Formula; Space group; Case; Theory; Remark; Result
free-standing (001)-cut slab of Pbca TiO2 (brookite) containing 6 layers of metal atoms; -; indices for (a, b, c) = (9.2, 5.4, 5.1) Å, 3 H2O(ads) per 50 Å² on each side; r2SCAN+rVV10; not checked against measurements; "mean cation q_Bader (cation layer 1 from the surface, two-face average) 2.33 e; mean cation q_Bader (cation layer 2 from the surface, two-face average) 2.35 e; mean cation q_Bader (cation layer 3 from the surface, two-face average) 2.35 e"
clean Si0.75Ge0.25(001)-(2×1) surface of a layer commensurate with the silicon lattice (−1.0% in-plane strain); -; reaction SiH3CH3(g) → SiH2CH3* + H* (dissociative adsorption) at the two atoms of one dimer (bare Ge and bare Ge), surface supercell of 2.36 nm²; transition-state theory on r2SCAN+rVV10; "this method missed its lab check on barriers; one random arrangement of the alloy"; "lg(k/s⁻¹), adsorbed state → TS, at 800 °C 9.7; lg(k/s⁻¹), adsorbed state → TS, at 1000 °C 10.1"
HfO2:Zr in the polar orthorhombic phase at 50% cation substitution, the dopants filling adjacent (010) cation planes in turn; -; fully relaxed Hf16Zr16O64 supercell; LDA; not checked against measurements; "Hill bulk modulus, B_H 232 GPa; Hill shear modulus, G_H 115 GPa"
Si(100)-(2×1):H with one H on each dimer atom; -; "etch step H2O2(g) → H2O (near the surface, with no covalent bond to it) + O (on its neighbour Si and a further Si), with the surface's Si-Si parted (the first reaction of H2O2 near the Ge-Si back bond of (*Si)2(*SiH)GeH; Ge in place of the reacting Si atom), cell area 1.18 nm²"; transition-state theory on RPBE//r2SCAN+rVV10; "r2SCAN+rVV10 missed its lab check on barriers; another bond may react more easily"; "log10 of the gas-surface reaction rate per open site in s⁻¹ at 1 Torr and 25 °C, gas phase as the initial state -14.8; log10 of the gas-surface reaction rate per open site in s⁻¹ at 1 Torr and 250 °C, gas phase as the initial state -7.5; log10 of the gas-surface reaction rate per open site in s⁻¹ at 1 Torr and 600 °C, gas phase as the initial state -3.4"
the reaction NHN* → N2* + H* on Ir(211); -; -; r2SCAN+rVV10//rev-vdW-DF2; the same calculation in rev-vdW-DF2 missed its lab check; reaction barrier measured from the adsorbed reactant 0.76 eV
cubic Ba; Fm-3m; after r2SCAN structural relaxation; HSE06 + Boltzmann transport with a constant mean free path; "not checked against measurements; this method found a gap on its coarse mesh, which may be false; the lattice has imaginary phonons at 295 K in one or more functionals"; "orbital contribution to the transverse MR ratio (3-axis avg., B·λ = 100 T·nm) 16 %; orbital contribution to the transverse MR ratio (3-axis avg., B·λ = 1000 T·nm) 370 %; orbital LMR at B × MFP = 100 T nm (mean of three axes) 16 %; orbital LMR at B × MFP = 1000 T nm (mean of three axes) 240 %"
an extra La atom in hydrogenated amorphous silicon carbide (SiC:H) with 42% H; -; charge +1, mean over cells; r2SCAN; "not checked against measurements; the glass is a bond-switching model; a lower path may be missing"; migration barrier over 10 Å from the lowest-energy site 2.96 eV
CH3NC(CH2)NCH2 on MnP-type RhSi(011), Si-terminated, in the b < a < c axis setting; -; -; optB88-vdW//rev-vdW-DF2; the same calculation in rev-vdW-DF2 missed its lab check; ΔE_f (vs. CH4(g), NH3(g), H2(g)) 4.26 eV
α-quartz SiO2; -; Ir_i, N↑ − N↓ equivalent to 1 μB at q = +2 and 2 μB at q = +1, higher-lying local minimum at q = +1; DD-r2SCAN; "a lower electronic state was found; such barriers missed their lab check, and real ones can be far lower"; "classical barrier to hole trapping by the defect in charge state +1, from configuration-coordinate curves 2.42 eV; Marcus barrier for valence-band hole capture by the +1 charge state 0.72 eV"
wz-AlN:Mg,Si with 8.33% Mg and 8.33% Si as percentages of all cation sites; -; (0001) epitaxial film, +2% biaxial strain, alloy modeled by one Al40Mg4Si4N48 SQS; r2SCAN+rVV10; not checked against measurements; √(C_33^D/ρ) 10.47 km/s
detachment of the C(CHCH3)CHCHCHCH ring from Rh(cyclo[C(CHCH3)CHCHCHCH])* on Rh(211), with both the ring and Rh remaining adsorbed; -; -; harmonic transition-state theory on RPBE//rev-vdW-DF2; close to its periodic image, so may depend on the cell's size; "decadic logarithm of the forward rate coefficient in s⁻¹ at 200 °C 7.5; decadic logarithm of the forward rate coefficient in s⁻¹ at 300 °C 8.5; decadic logarithm of the forward rate coefficient in s⁻¹ at 400 °C 9.1; log10 of the site-normalized backward rate constant in s⁻¹ at unit coverages, 300 °C 10.2"
clean Si(001) 2×1; -; "reaction GeH4(g) → GeH3* + H* (dissociative adsorption; GeH3 goes to the Ge atom and H to the Si atom) at neighbouring atoms of two dimers in one row (bare Si and bare Ge), surface supercell of 2.36 nm²"; RPBE//r2SCAN+rVV10; "r2SCAN+rVV10 missed its lab check on barriers; a state with two lone dangling bonds may have a lower, spin-polarized form"; "E_a from the adsorbed state 0.38 eV; transition-state energy relative to the separated reactants 0.51 eV; backward reaction barrier 1.62 eV; overall energy barrier (largest rise from any state to a later one) 0.51 eV"
adsorbed AlCl on Al-terminated RuAl(100); -; -; detailed balance with unit sticking on RPBE//rev-vdW-DF2; the same calculation in rev-vdW-DF2 missed its lab check on binding energies; "log10(k_des/s⁻¹) at 200 °C 4.9; log10(k_des/s⁻¹) at 300 °C 6.7; log10(k_des/s⁻¹) at 400 °C 8.0"
monoclinic HfO2; P2_1/c; H_i-V_O complex, C1-symmetric defect at the 4-fold O site, q = -2; HSE06 at r2SCAN's lattice; -; shortest H–Hf bond length at the defect 1.958 Å
a-In–Ga–Zn–O with cation ratio In:Ga:Zn = 2:1:2; -; "O atom (bonded to 3 In; to 3 In and 1 Ga without the defect; 2.86 Å from the defect) at an O vacancy (charge +2; the missing O was bonded to 2 In and 2 Zn; nearest metals In at 2.4 Å, Zn at 2.7 Å, In at 2.8 Å, Zn at 3.2 Å and In at 3.6 Å)"; LAK on r2SCAN geometries; "such values missed their lab check; a learned potential made the glass; includes a lasting rearrangement of the glass"; ¹⁷O quadrupolar coupling constant C_Q 3.98 MHz
the gas-phase ligand exchange Ga(C2H5)3 + Al(CH3)3 → Ga(C2H5)2(CH3) + Al(C2H5)(CH3)2; -; -; ωB97M-V//ωB97X-D3(BJ); not checked against measurements; "enthalpy change of the reaction at 298 K 2.7 kJ mol⁻¹; Gibbs free energy change for the reaction at 100 °C and 1 bar -7.8 kJ mol⁻¹; Gibbs free energy change for the reaction at 200 °C and 1 bar -10.7 kJ mol⁻¹; Gibbs free energy change for the reaction at 300 °C and 1 bar -13.6 kJ mol⁻¹; Gibbs free energy change for the reaction at 400 °C and 1 bar -16.6 kJ mol⁻¹"